Simulation summary

BaLaAg2 in P4/mmm | DFT (r2SCAN) | n(Ba 5p) per atom summed over filled states: 6.0 | band center ε_5p − EF of occupied Ba states: -14.39 eV | n(La 5d) per atom summed over filled states: 2.5 | band center ε_5d − EF of occupied La states: -1.76 eV | n(La 4f) per atom summed over filled states: 0.1 | band center ε_4f − EF of occupied La states: -1.76 eV
BiSc(PO4)2 in P-3m1 | DFT (r2SCAN) | n(P 3p) per atom summed over filled states: 1.0 | centroid of the occupied P 3p PDOS (E_VBM = 0): -4.95 eV | n(O 2p) per atom summed over filled states: 5.0 | centroid of the occupied O 2p PDOS (E_VBM = 0): -2.64 eV
MnInTiS3 in Cmcm | DFT (r2SCAN) | n(Mn 3d) per atom summed over filled states: 5.4 | band center ε_3d − EF of occupied Mn states: -3.42 eV | n(In 5s) per atom summed over filled states: 1.6 | band center ε_5s − EF of occupied In states: -4.30 eV | n(In 5p) per atom summed over filled states: 1.3 | n(Ti 3d) per atom summed over filled states: 2.7
Y5HgSe4 in I4/m | r2SCAN+rVV10 | n(Y 4d) per atom summed over filled states: 2.2 | n(Hg 5d) per atom summed over filled states: 9.8 | band center ε_5d − EF of occupied Hg states: -7.94 eV | n(Se 4p) per atom summed over filled states: 4.6 | band center ε_4p − EF of occupied Se states: -4.87 eV
KUO2S in P4mm | DFT (r2SCAN) | n(K 3p) per atom summed over filled states: 6.0 | centroid of the occupied K 3p PDOS (E_VBM = 0): -12.70 eV | n(U 6d) per atom summed over filled states: 1.8 | centroid of the occupied U 6d PDOS (E_VBM = 0): -3.92 eV | n(U 5f) per atom summed over filled states: 2.6 | centroid of the occupied U 5f PDOS (E_VBM = 0): -1.66 eV
CuMn3Fe8O16 in R3m | r2SCAN+U | n(O 2p) per atom summed over filled states: 5.2 | band center ε_2p − EF of occupied O states: -3.86 eV
Sr2ScNi3As4 in P-4m2 | DFT (r2SCAN) | n(As 4p) per atom summed over filled states: 4.1 | band center ε_4p − EF of occupied As states: -3.45 eV
La4O3N in Pm-3m | DFT (r2SCAN) | n(N 2p) per atom summed over filled states: 3.9 | band center ε_2p − EF of occupied N states: -3.03 eV
Ba2ZnRhO6 in Fm-3m | DFT (r2SCAN) | n(O 2p) per atom summed over filled states: 5.1 | centroid of the occupied O 2p PDOS (E_VBM = 0): -2.12 eV
V8MoRu2 in C2/m | DFT (r2SCAN) | n(V 3d) per atom summed over filled states: 3.9 | band center ε_3d − EF of occupied V states: -1.72 eV | n(Mo 4d) per atom summed over filled states: 5.5 | band center ε_4d − EF of occupied Mo states: -2.39 eV | n(Ru 4d) per atom summed over filled states: 7.3 | band center ε_4d − EF of occupied Ru states: -3.21 eV
RbZnScTe3 in Cmcm | r2SCAN+rVV10 | n(Te 5s) per atom summed over filled states: 1.8 | centroid of the occupied Te 5s PDOS (E_VBM = 0): -10.86 eV | n(Te 5p) per atom summed over filled states: 4.9 | centroid of the occupied Te 5p PDOS (E_VBM = 0): -2.24 eV
CeMgTl in P-62m | DFT (r2SCAN) | n(Ce 5d) per atom summed over filled states: 2.1 | band center ε_5d − EF of occupied Ce states: -1.76 eV | n(Ce 4f) per atom summed over filled states: 1.2 | band center ε_4f − EF of occupied Ce states: -0.49 eV | n(Tl 6s) per atom summed over filled states: 1.4 | band center ε_6s − EF of occupied Tl states: -6.99 eV
La2ScRh3Ge4 in P-4m2 | DFT (r2SCAN) | n(Rh 4d) per atom summed over filled states: 8.4 | band center ε_4d − EF of occupied Rh states: -2.51 eV | n(Ge 4s) per atom summed over filled states: 1.4 | band center ε_4s − EF of occupied Ge states: -8.79 eV | n(Ge 4p) per atom summed over filled states: 2.9 | band center ε_4p − EF of occupied Ge states: -2.86 eV
Y2MoRu3 in R-3m | DFT (r2SCAN) | n(Y 4d) per atom summed over filled states: 2.0 | band center ε_4d − EF of occupied Y states: -2.09 eV | n(Mo 4d) per atom summed over filled states: 5.1 | band center ε_4d − EF of occupied Mo states: -2.68 eV | n(Ru 4d) per atom summed over filled states: 7.3 | band center ε_4d − EF of occupied Ru states: -2.31 eV
Li2PbTiO4 in Pmn21 | DFT (r2SCAN) | n(Pb 6s) per atom summed over filled states: 1.7 | centroid of the occupied Pb 6s PDOS (E_VBM = 0): -5.49 eV | n(Pb 6p) per atom summed over filled states: 1.0 | centroid of the occupied Pb 6p PDOS (E_VBM = 0): -2.93 eV | n(Ti 3d) per atom summed over filled states: 2.1 | centroid of the occupied Ti 3d PDOS (E_VBM = 0): -2.80 eV
La2Pd4Al3Sn in P-4m2 | DFT (r2SCAN) | n(Al 3p) per atom summed over filled states: 2.0 | band center ε_3p − EF of occupied Al states: -2.65 eV | n(Sn 5s) per atom summed over filled states: 1.3 | band center ε_5s − EF of occupied Sn states: -7.83 eV | n(Sn 5p) per atom summed over filled states: 2.7 | band center ε_5p − EF of occupied Sn states: -3.03 eV